Formula; Case; Theory; Remark; Reactive adsorption energy relative to the gas-phase molecule (negative = exothermic) [eV]
S(ads) on amorphous Al₂O₃, OH coverage 7.2 groups/nm²; coverage 0.90 per nm², reacted: SOH (with OH from the surface, on Al); RPBE-D3//r2SCAN+rVV10; "not checked against measurements; one small patch, and a learned potential made the glass; the surface is metastable, as it has a lower form; other products may be lower"; -1.57
HCOOH on clean Si(100)-p(2×2) with buckled dimers; coverage 0.85 per nm², reacted: split into CHO2 (on Si) and H (on Si), 1 O-H bond opened; HSE06-D3//r2SCAN+rVV10; "the same calculation in r2SCAN+rVV10 missed its lab check; other products may be lower"; -2.54